DFT results

[rev-vdW-DF2//r2SCAN+rVV10] amorphous HfO2 with 6.7 OH per nm², reaction OctSH → C8H17S* + H* (by S-H scission; OctSH = 1-octanethiol), 2.39 nm² cell (remark: not checked against measurements; one patch of a glass that a learned potential made; the product is barely a minimum): reaction energy (from the separated reactants to the adsorbed products) = -0.90 eV
[rev-vdW-DF2//r2SCAN+rVV10] amorphous SiO2 surface with an OH density of 4.1 nm⁻², reaction Ru(tmm)(CO)3 → Ru(tmm)(CO)2* + CO (Ru(tmm)(CO)3 = tricarbonyl(trimethylenemethane)ruthenium) at a full inhibitor layer of phenylphosphonic acid (bound by PhPO3H2 + OH* → PC6H6O3* + H2O; 3.4 per nm²), less one molecule per cell,, 1.45 nm² supercell (remark: not checked against measurements; one patch of a glass that a learned potential made; the slab has a lower form): reaction energy (from the separated reactants to the adsorbed products) = 2.16 eV
[rev-vdW-DF2//r2SCAN+rVV10] clean TiN(100), reaction RuO4 → RuO3* + O* at a full inhibitor layer of (dimethylamino)dimethyl(octyl)silane (bound by SiMe2(nOct)(NMe2) → SiC12H28N* + ½ H2; 1.1 per nm²), 1.78 nm² supercell (remark: not checked against measurements; other bonds change too): reaction energy (from the separated reactants to the adsorbed products) = -7.42 eV